Computed values

DFT-HSE06 gives cubic Mn$_4$Rh$_4$CoIr$_3$Si$_4$ in P-43m (remark: doubtful: it includes the strain energy of another functional's geometry) an excess enthalpy over a mechanical mixture of F-43m MnRhCoSi and F-43m MnRhIrSi of -10.44 meV/atom.